trigonal Al3AsSb2 [P3m1, No. 156] by r2SCAN+D3(BJ)-ATM -> elastic stiffness coefficient c13 29.74 GPa, elastic stiffness coefficient c33 134.9 GPa, elastic stiffness coefficient c44 28.07 GPa, polycrystalline Poisson's ratio ν (Hill average) 0.264, empirical-model Hv 5.263 GPa, longitudinal sound velocity v_l (polycrystalline) 5.143 km s⁻¹